According to HSE, RuPt [#221] has a volume per atom of 14.5 Å³/atom. According to r2SCAN-L, AlBNP [#156] (at 5 GPa) has a volume per atom of 11.1 Å³/atom.